GGA-PBEsol gives BaCaAuAg (space group Amm2) a formation energy of -0.5 eV/atom.
LDA gives Sc3SnO (space group Pm-3m) a formation energy of -1.8 eV/atom.